Calculated properties

With DFT-r2SCAN, we obtain for the Ti_Ga-Va_O associate in beta-gallia (C2/m) (on the Ga site with 6 O neighbours at a mean 2.00 Å and the O site with 3 Ga neighbours at a mean 1.87 Å, net spin 0 μB at charge +1 and 1 μB at charge 0) (remark: the pair isn't bound at some charges; the host also self-traps holes; such barriers missed their lab check, and real ones can be far lower) a classical hole-capture energy barrier from the crossing of the configuration-coordinate curves, initial charge 0 of 0.92 eV.
With transition-state theory on RPBE with r2SCAN+rVV10's prefactor, we obtain for a single Hf adatom at an A step (with a square microfacet) of Os(0001) (remark: the same calculation in r2SCAN+rVV10 missed its lab check on barriers) a step-down hop rate per path at 25 °C of 1.3 s⁻¹, a step-down hop rate per path at 100 °C of 380 s⁻¹, a step-down hop rate per path at 250 °C of 240000 s⁻¹ and a step-down hop rate per path at 400 °C of 8.6e+06 s⁻¹.
With rev-vdW-DF2, we obtain for the band of the C-H stretch of CH3 bonded to N (one mode per cell) at the reacting site after the step O-H* + HfCp(NMe2)3 → O-Hf(NMe2)3* + CpH on low-cristobalite SiO2(101) (single-silanol coverage: 4.9 nm⁻²) (1.6 nm² cell) (remark: such values missed their lab check in r2SCAN+rVV10; the product may have lower forms) a ν̃_harm of 3057 cm-1.
Calculations on Mg on Si's site next to interstitial C in 4H-SiC (P63mc) (4H polytype, charge +1, spin 1/2, on the quasi-cubic site of Si, about Cs symmetry) with DD-PBE0 on HSE06 geometries yield a net spin magnetization summed over all C sites of 0.79 electrons, a net spin magnetization summed over all Mg sites of 0.02 electrons and a net spin magnetization summed over all Si sites of 0.19 electrons.
Calculations on a single C adatom on Hf(0001) with DFT-PBEsol yield a d_min(adatom–Hf) at the saddle point of the lowest-energy hopping path of 2.07 angstrom, a perpendicular height at the transition state for the most favourable hop, referenced to the clean surface's highest atom of 0.83 angstrom and a magnitude of the Hirshfeld atomic spin population N↑ − N↓ of the adatom at the easiest hop's saddle point of 0.00 μ_B.
Calculations on the ligand transfer F* + HCOOH → HCOO* + HF, which hands HCOO to a top Al atom (originally bonded to 2 O and 2 F) on F-covered amorphous Al2O3 (7.2 F atoms/nm²) (1.11 nm² cell) with r2SCAN+rVV10 (remark: one patch of a glass that a learned potential made; the ligand ends on another atom; the surface is metastable, as it has a lower form) yield an O–Al interatomic distance in the final state for the intended bonding pair of 2.97 angstrom.
Calculations on the C_Si-Va_N associate in β-trisilicon tetranitride (on the N site with 3 Si neighbours at a mean 1.73 Å, net spin 0 μB at charge +1 and 1 μB at charge 0) with HISS (remark: such barriers missed their lab check, and real ones can be far lower) yield a classical hole-capture energy barrier from the crossing of the configuration-coordinate curves, initial charge 0 of 1.17 eV and an Eb (Marcus), hole capture, q = 0 of 1.32 eV.
Calculations on the reaction S-S + NH3 → S-NH2 + H-S of one molecule with one S-S bond in amorphous phase of GeS2 (at one 2.06 Å bond picked as typical, with the attacked S bonded to 1 S and 1 Ge, and the leaving S to 1 S and 1 Ge at an angle of 94° to the bond) with PBE0-D3(BJ) on r2SCAN+rVV10 geometries (remark: barely checked against measurements; a learned potential made the glass; probably about 0.2 eV too low, to judge by coupled cluster on molecules; the highest of 2 saddles; includes a lasting rearrangement of the glass) yield a reaction barrier measured from the free molecule and the empty glass of 1.83 eV.
With DFT-r2SCAN, we obtain for an O atom (bonded to 3 In and 1 Ga; 2.56 Å from the defect) at an O vacancy with one H 2.3 Å away (charge -1; as H on metal; the missing O was bonded to 2 In and 2 Ga; the metals nearest to the vacant site are In at 1.8 Å, Ga at 2.2 Å, In at 2.4 Å, Ga at 2.4 Å and In at 2.8 Å) in a-InGaZnO (In:Ga:Zn = 3:2:1) (remark: such values missed their lab check; a learned potential made the glass; metals trap two of the electrons, and in HSE06 such forms are almost never as stable as charge +1) an oxygen-17 quadrupolar coupling C_Q of 1.87 MHz and an electric field gradient asymmetry parameter of 0.64.
Calculations on Ca on Ga's site next to S on N's site in wurtzite GaN (P63mc) (charge 0, C3v symmetry, local vibrational mode: the 2nd highest of 2, mainly a stretch of Ga-S, degenerate, in a phonon gap) with DFT-r2SCAN (remark: its lab check passed, but had no case like this) yield a ν_harm of 412 cm-1 and a harmonic frequency with ³⁴S substituted for the defect's ³²S of 403 cm-1.
With TASK on r2SCAN geometries, we obtain for zirconium-doped GeO2 in the rutile (P42/mnm) structure (Zr on 4.17% of Ge sites, 1.5×10²¹ Zr atoms per cm³) (periodic array of neutral dopants, at the undoped r2SCAN lattice, no spin-orbit coupling) (remark: the same calculation in HSE06 missed its lab check) a calculated energy gap change due to doping, between the band edges of host character of 0.236 eV.
Calculations on an O atom (bonded to 1 In, 2 Ga and 1 Zn; 2.99 Å from the defect) at an O vacancy holding two H (charge +2; as one H on metal and a hydroxyl; the missing O was bonded to 1 In, 1 Ga and 1 Zn; nearest metals Ga at 2.0 Å, In at 2.2 Å, Zn at 2.2 Å, Ga at 3.2 Å and Ga at 3.8 Å) in amorphous In-Ga-Zn oxide (In:Ga:Zn = 1:4:1) with HSE06 on r2SCAN geometries (remark: such values missed their lab check; a learned potential made the glass) yield an oxygen-17 quadrupolar coupling C_Q of 3.17 MHz.
Calculations on (NO)_S defect in isolated 1L 1T-SnS2 with r2SCAN+rVV10 (remark: not checked against measurements) yield a formation energy when neutral (from N2 gas, O2 gas and α-S) of 0.58 eV.
Calculations on an O atom (neighbours Zn at 1.87 Å (which has 4 O), Zn at 1.88 Å (4 O), Zn at 1.93 Å (4 O); 2.94 Å from the defect) at an O vacancy (charge 0; the missing O was bonded to 2 In and 1 Zn; nearest metals In at 2.0 Å, In at 2.1 Å, Zn at 2.6 Å, Zn at 2.8 Å and Zn at 3.4 Å) in amorphous In-Zn-O with In:Zn = 1:3 with DFT-r2SCAN (remark: such values missed their lab check; a learned potential made the glass; it may ionize in a larger cell) yield an oxygen-17 quadrupolar coupling C_Q of 3.49 MHz and an electric field gradient asymmetry parameter of 0.78.
Calculations on the Va_O-Va_O associate in zircon (ZrSiO4) (charge -3, spin 1/2, about C1 symmetry, nucleus: O with 1 Si at 1.70 Å and 2 Zr at 2.10 to 2.20 Å, 3.8 Å from the atom with the most spin) with DFT-HSE06 yield an isotropic ¹⁷O hyperfine constant A_iso of -13.9 MHz, a uniaxial hyperfine constant b of the oxygen-17 nucleus (A∥ = a + 2b) of -1.75 MHz, a Voronoi atomic spin population ρ of 0.012 electrons, a local s-channel spin population (PAW-sphere projection) of 0.002 electrons and an atomic p spin population ρp (PAW sphere) of 0.007 electrons.
Calculations on an unsupported 7-cation-layer Hf0.5Zr0.5O2 (100) slab cleaved from the tetragonal P42/nmc phase (indexed on a 3.6 × 3.6 × 5.2 Å cell, Hf and Zr in alternate planes, bare) with r2SCAN+rVV10 (remark: the same calculation in HSE06 missed its lab check; it may have no barrier to the lower form; only metastable; the k-mesh can miss a band edge) yield an ionization energy (IE) from the bulk VBM to the mean vacuum level of the two faces of 7.12 eV.
With harmonic transition-state theory on r2SCAN+rVV10//rev-vdW-DF2, we obtain for NH2NH* → NH2* + NH* on Ir(100) (remark: the same calculation in rev-vdW-DF2 missed its lab check on barriers) a log10 of the forward rate coefficient in s⁻¹ at 200 °C of 9.4, a log10 of the forward rate coefficient in s⁻¹ at 300 °C of 10.1, a log10 of the forward rate coefficient in s⁻¹ at 400 °C of 10.6 and a log10 of the reverse rate constant in s⁻¹ at 300 °C, per site at unit coverages of -5.6.
Calculations on the Li_Zn-Li_Zn associate in monoclinic indium gallium zinc oxide (InGaZnO4) (P2/m) (Ga and Zn ordered in rows, charge -1, spin 1/2, about Cs symmetry, nucleus: O with 1 Li at 1.95 Å and 3 In at 2.12 to 2.14 Å, 2.87 Å from the atom with the most spin, mean of 2 alike) with r2SCAN on HSE06 geometries (remark: in a test radical the isotropic part was over 25% off the all-electron value) yield an isotropic ¹⁷O hyperfine constant A_iso of -5.92 MHz and a uniaxial hyperfine constant b of the oxygen-17 nucleus (A∥ = a + 2b) of -5.58 MHz.
With binary-encounter-Bethe (BEB) theory on G0W0 levels//ωB97X-D3(BJ), we obtain for gaseous TaCl5 (name: tantalum pentachloride) (remark: not checked against measurements) a k_ion (Maxwellian electrons, kBT = 2 eV) of 3.4e-16 m³/s, a k_ion (Maxwellian electrons, kBT = 3 eV) of 3.5e-15 m³/s, a k_ion (Maxwellian electrons, kBT = 5 eV) of 2.6e-14 m³/s and a k_ion (Maxwellian electrons, kBT = 10 eV) of 1.5e-13 m³/s.
With RPBE//rev-vdW-DF2, we obtain for the reaction SiH4* → SiH3* + H* on Si-terminated tetragonal MoSi2(112) precovered with 4.8 Cl per nm² (1.24 nm² cell) (remark: the saddle has no imaginary mode on a rigid slab; the reactant is unbound in this method, so this means little) a transition-state energy relative to the adsorbed reactant of 0.69 eV.
With r2SCAN with HSE06 band edges, we obtain for interstitial Li in GaAl3P4 (P-43m) (an ordered alloy) (remark: a lower state may be missing) a q_max (stable charge states) of 1 e and a lower limit of the stable charge states of 0.00 e.
Calculations on the reaction intermediate for Si–Ge bond cleavage by F⁻ in SiH2(GeH3)-GeH3 (SiGe cluster model) in aqueous solution (no further explicit waters, etchant at 1 mol/L, associative path; at this point: adduct) with B3LYP-D4/C-PCM yield a Si–Ge(leaving group) distance of 2.604 angstrom, a Si–F distance to the incoming group of 1.768 angstrom and an angle subtended at the central atom by the added group and the leaving group of 177 °.
With r2SCAN+rVV10, we obtain for Si(OEt)4 adsorbed on bare Ta(110) (coverage 0.81 per nm², intact) (remark: at best metastable, as a reacted form is lower in r2SCAN+rVV10) a min. d(O–Ta), adsorbate O to surface Ta of 2.09 angstrom, a largest-magnitude change in Si-O bond length on adsorption (signed) of 0.191 angstrom, a largest-magnitude change in C-O bond length on adsorption (signed) of 0.027 angstrom and a largest-magnitude change in C-H bond length on adsorption (signed) of 0.012 angstrom.
Calculations on the Hf_La-H_i associate in hexagonal lanthanum(III) oxide (charge 0, at a 4-fold site of O, Cs symmetry, local vibrational mode: the 2nd highest of 5) with DFT-r2SCAN yield a ν_harm of 924 cm-1, an ω_harm (70-site cell, 1 k-point) of 943 cm-1 and a harmonic vibrational frequency of the deuterated defect (H → D) of 683 cm-1.
Calculations on hexagonal indium(III) phosphide (InP) (P63mc) (wurtzite structure, in shear on (0001) along [1-100], other stresses relaxed) with DFT-r2SCAN yield a true shear stress τ at γ = 1.4% of 0.39 GPa, a true shear stress τ at γ = 3.5% of 0.98 GPa, a true shear stress τ at γ = 7% of 1.93 GPa, a true shear stress τ at γ = 10.5% of 2.83 GPa, a true shear stress τ at γ = 14% of 3.63 GPa and a true shear stress τ at γ = 17.5% of 4.32 GPa.
Calculations on the reactant complex of the gas-phase protolysis In(CH3O)2F + CH3OH → In(CH3O)3 + HF (singlet) with ωB97X-D3(BJ) yield a d(H–F) for the bond formed by the reaction of 2.20 angstrom and a H-F MBO (bond formed on reaction) of 0.04.
Calculations on a single Pt adatom at a B step (with a triangular microfacet) of Rh(111) with transition-state theory on PBEsol (remark: the same calculation in r2SCAN+rVV10 missed its lab check on barriers) yield an on-terrace surface-diffusion hopping rate per path at 25 °C of 3.5e+08 s⁻¹, an on-terrace surface-diffusion hopping rate per path at 100 °C of 1.9e+09 s⁻¹, an on-terrace surface-diffusion hopping rate per path at 250 °C of 1.3e+10 s⁻¹ and an on-terrace surface-diffusion hopping rate per path at 400 °C of 3.7e+10 s⁻¹.
Calculations on Ru(10-11) with one Ru atom 0.3 Å below the surface replaced by Ta with RPBE on rescaled rev-vdW-DF2 geometries (remark: the same calculation in rev-vdW-DF2 missed its lab check on pure metals) yield an E_sub (Ta replacing Ru, solid Ta and Ru as references) of -0.70 eV and an E_seg (vs. equivalent site 4.4 Å deep, negative when this site is preferred) of 0.05 eV.
With r2SCAN+rVV10, we obtain for a neutral Pb atom on Si's site in adsorbate-free Si(001)-(2×1) strained biaxially by −3.0% in the surface plane (2.22 nm² cell) (remark: this method missed its lab check) a segregation energy to the 6th atomic layer from the 9th (negative = energetically favored) of -0.04 eV.
With HISS, we obtain for an O dangling bond (backed by two Hf) with F in place of the O near the interface of amorphous HfO2 on monolayer WS2 (1.4 Å into the amorphous HfO2 from interface 2) (remark: one site in one model; not checked against measurements) a passivation reaction energy (negative if exothermic) exchanging atoms with F2 molecules and O2 molecules (Fermi level at mid-gap of monolayer WS2) of -2.73 eV.
With HSE06 on r2SCAN geometries, we obtain for interstitially incorporated W in amorphous SiO2 (charge +2, Fermi level at mid-gap, mean over cells' lowest sites) (remark: not checked against measurements; a learned potential made the glass) an insertion energy relative to an isolated W atom of -1.32 eV.
Calculations on a surface Zr atom (bonded to 6 O, and to O of the adsorbate; 1.3 Å below the adsorbate-free surface's top heavy atom; one of 3 alike) beside intact adsorbed Si(OEt)4 on clean monoclinic ZrO2(-111) surface (coverage 0.75 per nm²) with HSE06 ΔSCF on r2SCAN+rVV10 geometries (remark: its lab check passed, but had no case like this; less sure for a transition metal in a compound) yield a ΔEB(Zr 3d5/2) relative to the substrate line of 0.20 eV.